a free-standing (010) film of 2 cation layers cut from polar orthorhombic (Pca21) HfO2, polar axis c, with 2 H2O taken up on each face per 26 Å² cell by HSE06 on r²SCAN+rVV10 geometries (remark: not checked against measurements; sensitive to the arrangement of H; the k-mesh can miss a band edge) → ionisation energy (mean of both faces) 8.04 eV, electron affinity (mean of both faces) 1.34 eV, computed band gap (counting any surface states) 6.69 eV
amorphous SiO2 surface bearing 4.1 OH groups per nm², H2 adsorbed on a full inhibitor layer of acetic acid (bound by AcOH + OH* → C2H3O2* + H2O; 3.4 per nm²), 1.45 nm² cell by transition-state theory on rev-vdW-DF2//r²SCAN+rVV10 (remark: r2SCAN+rVV10 missed its lab check on layers' densities and losses; one patch of a glass that a learned potential made; the slab has a lower form) → Arrhenius activation energy of molecular desorption (250 °C) 0.02 eV, log10 of the rate constant of molecular desorption in s⁻¹ (150 °C) 12.6, log10 of the rate constant of molecular desorption in s⁻¹ (250 °C) 12.7, log10 of the rate constant of molecular desorption in s⁻¹ (350 °C) 12.7, log10 of the rate constant of molecular desorption in s⁻¹ (450 °C) 12.7
pyrrole adsorbed on bare Ir(111), coverage 0.98 per nm², intact by rev-vdW-DF2 (remark: the same calculation in r2SCAN+rVV10 missed its lab check) → adsorption energy (negative if bound) -1.74 eV
pristine Rh(111), O atom (bonded to C and Si, and to Rh of the surface; one of 3 alike) of intact adsorbed Si(OEt)4, coverage 1.01 per nm² by RPBE ΔSCF on r²SCAN+rVV10 geometries (remark: its lab check passed, but had no case like this; the hole is probably overscreened in this small cell) → core-level O 1s binding energy (from the Fermi level, calibrated to one measured line) 532.73 eV
gas-phase negative ion formation via e⁻ + TiFCl2 → TiFCl⁻ + Cl by CCSD(T)//ωB97X-D3(BJ) (remark: not checked against measurements; a ground state's spin is unsure) → thermochemical threshold energy at 0 K 3.55 eV
Ti(OiPr)4 adsorbed on hydroxylated monoclinic ZrO2(-111), with 4.5 bridging OH per nm², coverage 0.56 per nm², intact by HSE06-D3//r²SCAN+rVV10 (remark: not checked against measurements; a bond of the surface opens) → adsorption energy (negative if bound) -3.46 eV
amorphous In2O3, O atom (bonded to 3 In; 3.90 Å from the defect) at interstitial H (charge -1; as H on metal; nearest metals In at 1.7 Å, In at 2.0 Å, In at 3.0 Å, In at 3.1 Å and In at 3.1 Å) by DFT-r2SCAN (remark: not checked against measurements; a learned potential made the glass; usually not the lowest form at this charge; includes a lasting rearrangement of the glass; without the cell's charged background, about 0.2 eV higher per unit of positive charge; with the core hole its sign may differ) → initial-state O 1s binding-energy shift (relative to its element's mean in the defect-free film) -0.16 eV, initial-state O 1s binding-energy shift (relative to the same atom without the defect) 0.04 eV
bare Ru(0001) surface, reaction HfCp(NMe2)3 → Hf(C5H5)(NMe2)2* + NMe2* (HfCp(NMe2)3 = (cyclopentadienyl)tris(dimethylamido)hafnium) at a full inhibitor layer of acetylacetone (enol) (bound by Hacac → C5H7O2* + ½ H2; 2.5 per nm²), 1.57 nm² cell by rev-vdW-DF2//r²SCAN+rVV10 (remark: not checked against measurements; an unconfirmed saddle; the inhibitors move aside, over an unknown barrier) → transition-state energy (relative to the separated reactants) 1.98 eV, activation barrier (from the adsorbed state) 2.84 eV, shift of the transition-state energy by the inhibitor (inhibited less uninhibited surface, each at its best site) 3.75 eV